First-principles data

r2SCAN+D3(BJ) run on Al₄SeS₃ (Cm, no. 8) finished: calculated lowest direct bandgap = 1.628 eV
HSE06 run on La3O2S (P-3m1) finished: electronic density of states near the Fermi level (within about 0.2 eV) = 0.320 states/eV per atom
LDA run on Al₂SiS (I-42d, no. 122) finished: calculated lowest direct bandgap = 1.400 eV
PET-OMat-S (machine-learned potential) run on GaAl₂N₂P (Cm, no. 8), under biaxial strain of +1.2% in the (100) plane finished: cell volume per atom = 14 A^3/atom
r²SCAN run on LaYMn2Co2As4 (C222), on the lattice of LaYMn2Co2P4 finished: calculated bandgap = 0.0 eV
PBEsol run on Mg₂ScNi₃ (P4/mmm, no. 123) finished: wavenumber of the lowest-lying optical phonon at the Brillouin zone centre (negative if imaginary) = 112.6 cm-1
vdW-DF-C09 run on ScGaAlN₃ (I4mm, no. 107), uniaxially strained by +0.8% along [001] finished: calculated bandgap = 0.8 eV
HSE06 run on GdIr2Ga2 (I4/mmm), +2% uniaxial strain along [001] finished: total magnetic moment per atom = 1.4 μB/atom